{"compound": "indium(III) phosphide (InP)", "system": "silicon–hydrogen complex (Si_{In}–H_{i}), charge 0, C3v symmetry, local vibrational mode: the 3rd highest of 7, 2-fold degenerate", "method": "r²SCAN", "harmonic wavenumber [cm⁻¹]": 437, "harmonic frequency calculated in the 64-atom host supercell with one k-point [cm⁻¹]": 431, "harmonic wavenumber for ²⁸Si → ³⁰Si isotopic substitution at the Si atom of the defect [cm⁻¹]": 429}
{"compound": "diamond cubic Si", "space_group": "Fd-3m", "system": "Ga on Si's site next to interstitial Ni, charge -1", "method": "r²SCAN", "remark": "such values missed their lab check; one k-point can split like atoms by about 0.3 eV; the frozen core may make Si's shifts 10 to 20% too large", "initial-state E_B(defective) − E_B(pristine) for Si 2p, averaged over 3 atoms 2.4 Å from the defect center [eV]": -0.66, "initial-state E_B(defective) − E_B(pristine) for Si 2p, averaged over 3 atoms 2.8 Å from the defect center [eV]": -0.28, "initial-state E_B(defective) − E_B(pristine) for Si 2p, averaged over 3 atoms 3.2 Å from the defect center [eV]": -0.20, "Si 2p E_B(defective) − E_B(pristine) in the initial-state picture for an atom 3.9 Å from the defect centre [eV]": -0.61, "initial-state E_B(defective) − E_B(pristine) for Si 2p, averaged over 6 atoms 4.2 Å from the defect center [eV]": -0.33}
{"compound": "β-Si3N4(0001) with 6.0 NH2 and 6.0 NH per nm²", "system": "loss peak (mostly the N-H stretch of hydrogen-bonded NH2 bonded to Hf and Si; the lower in wavenumber of 2 such) in the infrared difference spectrum (after less before, reacting groups only, field normal to the surface, 20 cm-1 line width) of the step N-H* + N-Hf(NH2)3* → (N)2Hf(NH2)2* + NH3 (earlier: HfCl4 binds at N-H and loses Cl as HCl, then NH3 replaces the grafted group's Cl with NH2, releasing HCl (three times)), 1.5 nm² cell", "method": "r²SCAN+rVV10", "remark": "not checked against measurements; the product may have lower forms", "integrated IR intensity of a single line as high as the loss peak, per cell [km/mol]": 16}
{"compound": "hydroxylated α-Al2O3(0001) surface with 15.3 bridging OH groups per nm²", "system": "band of the symmetric C-H stretch of CH2 bonded to two C (one mode per cell) at the reacting site after the step O-H* + Si(nPr)Cl3 → O-Si(nPr)Cl2* + HCl, A_cell = 1.4 nm²", "method": "rev-vdW-DF2", "remark": "not checked against measurements; the product may have lower forms", "IR band intensity per simulation cell (electric field along the surface normal) [km/mol]": 1.3}
{"compound": "amorphous Ga2O3", "system": "O atom (bonded to 3 Ga; 2.86 Å from the defect) at an O vacancy holding one H (charge -1; as H on metal; the missing O was bonded to 3 Ga; nearest metals Ga at 2.0 Å, Ga at 2.0 Å, Ga at 2.6 Å, Ga at 2.7 Å and Ga at 3.0 Å)", "method": "r²SCAN", "remark": "such values missed their lab check; a learned potential made the glass; metals trap two of the electrons", "nuclear quadrupole coupling constant C_Q of ¹⁷O [MHz]": 5.18, "asymmetry parameter of the nuclear quadrupole interaction": 0.55}
{"compound": "LaF3(0001)", "system": "ligand transfer F* + AlH(CH3)2 → H* + AlF(CH3)2, which hands H to a top La atom (originally bonded to 9 F), 1.33 nm² cell", "method": "transition-state theory on r²SCAN+rVV10", "remark": "this method missed its lab check on barriers; a higher saddle may lie on the way; a lower path may exist; other bonds change too; the barrier may be largely the molecule's release from another site; the products lie above the transition state; the saddle may be that of another motion", "log10 of the rate constant (s⁻¹) from the adsorbed state at 150 °C": 0.6, "log10 of the rate constant (s⁻¹) from the adsorbed state at 250 °C": 2.7, "log10 of the rate constant (s⁻¹) from the adsorbed state at 350 °C": 4.0}
{"compound": "gaseous ScH(OiPr)2⁺", "system": "doublet, rearranged, cation of: hydridodiisopropoxoscandium", "method": "ωB97X-D3(BJ)", "shortest Sc–H distance [angstrom]": 2.859, "shortest Sc–O distance [angstrom]": 1.801}
{"compound": "clean NiSi(010) surface (indexed in Pnma with b as the shortest axis)", "system": "C atom (bonded to 3 H and C) of intact adsorbed BuSH, adsorbate coverage of 0.89 per nm²", "method": "PBEsol ΔSCF on r²SCAN+rVV10 geometries", "remark": "not checked against measurements; the thin slab distorts; the surface is metastable, as it has a lower form; at best metastable, as a reacted form is lower; the hole is probably overscreened in this small cell", "core-level C 1s binding-energy shift (relative to C bonded to 3 H and C in gaseous BuSH, after adding the adsorbate-free surface's work function) [eV]": -1.25}
{"compound": "aqueous Si-N bond scission in Si(OSiH3)2(NH2)-NHSiH3, a silicon oxynitride cluster, by HF in the presence of H3PO4", "system": "explicit solvation by 3 extra waters, 1 molar etchant in preassociated form, associative channel", "method": "PBE0-D3(BJ)/SMD//B3LYP-D4", "remark": "this method missed its lab check", "relative free energy of TS7 with respect to the isolated reactants (Si-N bond scission, at 25 °C) [kJ mol⁻¹]": -14.1, "ΔG(separated reactants → product complex) at 25 °C [kJ mol⁻¹]": -74.0}
{"compound": "clean Cu(111)", "system": "reaction AlMe* → Al* + Me* (further dissociation; following AlMe3 → AlMe2* + Me* and then AlMe2* → AlMe* + Me*; the grafted Al is bonded to three Cu of the surface), lateral cell area of 0.88 nm²", "method": "r²SCAN+rVV10", "remark": "not checked against measurements", "reaction energy (negative = exothermic) [eV]": 1.39, "ΔE to the best-site product found [eV]": 0.59}
{"compound": "cyclo-C(CH2CH3)CH2CH2CHCH adsorbed on the Al/Ru-terminated RuAl(110) surface", "method": "rev-vdW-DF2", "d(C_ads–Ru_surf), shortest [angstrom]": 2.14, "d(H_ads–Ru_surf), shortest [angstrom]": 1.90, "maximum C–C bond distance in the adsorbate [angstrom]": 1.55, "intramolecular C–H bond length of the adsorbed species [angstrom]": 1.17}
{"compound": "reactant complex of the gas-phase oxidative addition IrCp + NH3 → IrH(NH2)Cp", "system": "on the triplet surface", "method": "ωB97M-V//ωB97X-D3(BJ)", "remark": "not checked against measurements; strong spin-orbit coupling is left out", "enthalpy relative to the separated reactants at 298 K [kJ mol⁻¹]": -159.1}
{"compound": "clean Ge(001)-(2×1)", "system": "reaction Ge2H6(g) → Ge2H5* + H* (dissociative adsorption; Ge2H5 goes to the Sn atom and H to the Ge atom) at neighbouring atoms of two dimers in one row (bare Ge and bare Sn), lateral cell area of 2.56 nm²", "method": "RPBE//r²SCAN+rVV10", "remark": "r2SCAN+rVV10 missed its lab check on barriers", "activation energy from the adsorbed state [eV]": 0.58, "transition-state energy relative to the separated reactants [eV]": 0.79, "barrier for the reverse reaction [eV]": 1.22, "overall energy barrier (largest rise from any state to a later one) [eV]": 0.79}
{"compound": "Si–Ge bond oxidation by peracetic acid in water (Si(GeH3)(SiH3)(OH)–GeH3 cluster model of SiGe)", "system": "extra explicit H2O: 3, etchant: 1 M, path: alternative to the lowest found, mechanism: one-step oxidation", "method": "ωB97M-V/SMD//B3LYP-D4", "remark": "this method missed its lab check; a structure keeps a stray imaginary mode; ωB97M-V's barriers for Ge and SiGe are far above those from measured etch rates", "activation free energy at 25 °C (largest rise from the reactants or any earlier minimum) [kJ mol⁻¹]": 96.9}
{"compound": "a-InGaZnO4 cooled at a rate of 3 × 10¹² K/s", "system": "Ga atom (bonded to 4 O; 3.11 Å from the defect) at interstitial H (charge -1; as H on metal; nearest metals In at 1.8 Å, Zn at 2.5 Å, Ga at 2.9 Å, In at 3.1 Å and Ga at 3.1 Å)", "method": "r²SCAN", "remark": "not checked against measurements; a learned potential made the glass; usually not the lowest form at this charge; includes a lasting rearrangement of the glass; without the cell's charged background, about 0.2 eV higher per unit of positive charge; with the core hole its sign may differ", "initial-state contribution to the Ga 1s binding energy shift from the average over Ga atoms in the defect-free film [eV]": -0.34, "change in the atom's initial-state Ga 1s binding energy on introducing the defect [eV]": -0.24}
{"compound": "amorphous In-Ga oxide (In:Ga = 1:5)", "system": "Ga atom (bonded to 4 O; 3.55 Å from the defect) at interstitial H (charge -1; as H on metal; nearest metals In at 1.8 Å, In at 2.0 Å, Ga at 2.8 Å, Ga at 2.8 Å and In at 3.2 Å)", "method": "r²SCAN", "remark": "such values missed their lab check; a learned potential made the glass; usually not the lowest form at this charge; includes a lasting rearrangement of the glass", "⁷¹Ga quadrupolar coupling constant C_Q [MHz]": 8.7, "asymmetry parameter of the nuclear quadrupole interaction": 0.49}
{"compound": "Si3H8* → SiH3SiHSiH3* + H* on F-precovered, Si-terminated tetragonal WSi2(112) (14.5 F/nm²)", "system": "lateral cell area: 1.24 nm²", "method": "optB88-vdW//rev-vdW-DF2", "remark": "the same calculation in rev-vdW-DF2 missed its lab check on clean surfaces' barriers; the surface itself rearranges; the layer rearranges into a lower form than its reference; the layer has a lower arrangement that the search missed; counts from the reactant's rearranged layer; the top may be too high, as its layer is in a higher form than the reactant's; may include a further rebuilding of the surface", "E_TS − E_IS, with the adsorbed reactant as initial state [eV]": 0.86}
{"compound": "Ru(0001), with a quarter layer of O in hcp hollows (2×2)", "system": "surface Ru atom (bonded to 9 Ru, and to C of the adsorbate; 1.1 Å below the adsorbate-free surface's top heavy atom) beside intact adsorbed CpH, coverage 0.99 per nm²", "method": "r²SCAN+rVV10", "remark": "a bond of the surface opens", "d_min(Ru–Ru) [angstrom]": 2.59, "upper end of the Ru–Ru bond-length range [angstrom]": 2.76, "interatomic distance of the Ru-C bond (substrate to adsorbate) [angstrom]": 2.18}
{"compound": "amorphous In-Ga-Zn oxide (In:Ga:Zn = 2:1:3)", "system": "Zn atom (bonded to 4 O; 2.83 Å from the defect) at an O vacancy (charge +2; the missing O was bonded to 2 Ga and 1 Zn; nearest metals Ga at 1.4 Å, Zn at 2.2 Å, Ga at 2.5 Å, Zn at 2.7 Å and Zn at 2.8 Å)", "method": "r²SCAN", "remark": "not checked against measurements; a learned potential made the glass; includes a lasting rearrangement of the glass; without the cell's charged background, about 0.2 eV higher per unit of positive charge; with the core hole its sign may differ", "initial-state contribution to the Zn 1s binding energy shift from the average over Zn atoms in the defect-free film [eV]": 0.09, "change in the atom's initial-state Zn 1s binding energy on introducing the defect [eV]": 0.52}
{"compound": "gaseous Rh(CH3O)2F4", "method": "PW6B95-D3(BJ)//ωB97X-D3(BJ)", "remark": "the doublet is spin-contaminated, so the true gap may be twice this", "doublet–quartet energy difference E(doublet) − E(quartet) [kJ mol⁻¹]": 6.6}
{"compound": "reorganized amorphous SiO2 surface with OH termination after HF adsorption to a coverage of 2.8 nm⁻²", "system": "removal of one surface atom as H2O(g), A = 1.45 nm² per surface cell", "method": "HSE06//r²SCAN+rVV10", "remark": "not checked against measurements; a rebuilt layer, which a real surface needn't reach; an upper bound; one patch of a glass that a learned potential made", "removal energy at the easiest site found, with any ligands taken from the surface [eV]": 0.54}
{"compound": "hydroxylated monoclinic HfO2(001), with 7.6 bridging OH per nm²", "system": "C atom (bonded to H and 2 C; one of 3 alike) of intact adsorbed pyridine, coverage 0.95 per nm²", "method": "HSE06 ΔSCF on r²SCAN+rVV10 geometries", "remark": "its lab check passed, but had no case like this", "C 1s core-level binding energy (CLBE, from the surface's pre-adsorption vacuum level, aligned to one measured peak) [eV]": 290.78}
{"compound": "diamond-cubic Ge", "space_group": "Fd-3m", "system": "As on Ge's site next to C on Ge's site, net spin 1 μB at charge 0 and 0 μB at charge -1", "method": "HISS", "remark": "the pair isn't bound at some charges; such values missed their lab check", "luminescence band width at 0 K for capture of a hole by the defect with charge -1 [eV]": 0.15}
{"compound": "Al7BN8", "space_group": "Cm", "system": "Ba on B's site, an ordered alloy", "method": "DD-RSH-CAM", "remark": "this charge state isn't settled", "Ba–N nearest-neighbour bond length for charge 0 [angstrom]": 2.40, "distance of the Ba atom from the lattice site, charge 0 [angstrom]": 0.08, "Ba–N nearest-neighbour bond length for charge -1 [angstrom]": 2.47, "distance of the Ba atom from the lattice site, charge -1 [angstrom]": 0.06}